Calculated properties

Crystal & System & Functional & Remark & Result \\
\hline
aqueous conversion of [FeCl2(H2O)4] (octahedral, quintet) to [FeCl2(H2O)3] (trigonal bipyramidal, quintet) & water in the balanced reaction taken as liquid & ωB97M-V/SMD//B3LYP-D4 with 12 explicit outer waters and a learned potential's vibrations & not checked against measurements; unsure by about 10 kJ/mol & standard-state Gibbs free energy change (25 °C) 21.0 kJ/mol \\
heavily doped SiGe (F-43m) with 3.7% substitution of Si by Ga ([Ga] = 8.7×10²⁰ cm⁻³) & ordered alloy, neutral dopants in a periodic supercell, undoped r2SCAN lattice parameters & r2SCAN & not checked against measurements & ⟨Δa/a⟩ expected on full cell relaxation 0.079 %; linear lattice dilation per unit dopant density 0.91 Å^3; calculated lattice-strain contribution to the doping-induced band gap change 0.004 eV \\
reaction Rh(CH2CHCH2)(CO)2(g) + 1/2 CH3OH(g) → Rh(s) + CH3CHCH2(g) + 1/2 HCHO(g) + 2 CO(g) & - & RPBE//rev-vdW-DF2 & this method missed its lab check, putting depositions too far uphill & reaction energy from total electronic energies 1.30 eV; Gibbs reaction energy at 200 °C, all gases at 1 bar each -0.20 eV; Gibbs reaction energy at 300 °C, all gases at 1 bar each -0.48 eV; Gibbs reaction energy at 400 °C, all gases at 1 bar each -0.76 eV \\
gas-phase dissociative ionization e⁻ + SiH3(OtBu) → SiH2(OtBu) + H⁺ + 2 e⁻ & - & PBE0-D3(BJ)//ωB97X-D3(BJ) & not checked against measurements & thermodynamic threshold energy at 0 K 17.33 eV \\
non-crystalline InGaZnO$_4$ & O atom (bonded to 2 In and 2 Ga at 1.96 to 2.17 Å), non-defective cell, melt-quench realization 7 & r2SCAN with semicore states & such values missed their lab check; a learned potential made the glass & ¹⁷O quadrupole coupling constant (C_Q) 1.36 MHz \\
bare TiN(100) & reaction [C2H6N]* + Mo(C6H6)2 → [C2H6N]Mo(C6H6)* + C6H6 at a full inhibitor layer of bis(dimethylamino)dimethylsilane (bound by SiMe2(NMe2)2 → SiC4H12N* + C2H6N*; 1.1 per nm²), less one molecule per cell,, 1.78 nm² cell, gas at 10 Pa & transition-state theory on rev-vdW-DF2//r2SCAN+rVV10 & not checked against measurements; a structure isn't fully relaxed; from a constrained structure, not a true saddle; its electronic state is in doubt; with estimated vibrations & log10 of the net rate per site in s⁻¹ at 150 °C, ignoring competing reactions -18.3; log10 of the net rate per site in s⁻¹ at 250 °C, ignoring competing reactions -14.8; log10 of the net rate per site in s⁻¹ at 350 °C, ignoring competing reactions -12.4 \\
Al$_2$O$_3$ & recoiling O atom, structure: corundum, PKA coordination: 4 Al, cell: 190 atoms, temperature: 0 K, recoil angle to [$\bar{1}$010]: ~3°, angle from head-on to a bonded neighbor: 48°, impact parameter: 0.1 Å (O atom 2.5 Å ahead), recoil energy: 22.6 eV, one trajectory & r2SCAN molecular dynamics & - & distance of the primary knock-on atom (PKA) from its initial position at 27.65 fs 1.99 Å; distance of the primary knock-on atom (PKA) from its initial position at 41.48 fs 2.04 Å; distance of the primary knock-on atom (PKA) from its initial position at 64.08 fs 2.06 Å; distance of the primary knock-on atom (PKA) from its initial position at 93.27 fs 2.13 Å; distance of the primary knock-on atom (PKA) from its initial position at 141.24 fs 2.14 Å; distance of the primary knock-on atom (PKA) from its initial position at 208.74 fs 2.43 Å \\
H-terminated Si(110) (one H per surface Si atom) & etch step (*Si)(*SiH)2SiF + HF(g) → (*SiH)2SiF2 + *SiH (HF breaking the Si-Si back bond), computational cell spanning 1.25 nm² in the surface plane & RPBE//r2SCAN+rVV10 & not checked against measurements & binding energy of the reactant to the surface (negative if bound) -0.09 eV; relative energy of the product (separated reactants = 0) -0.66 eV \\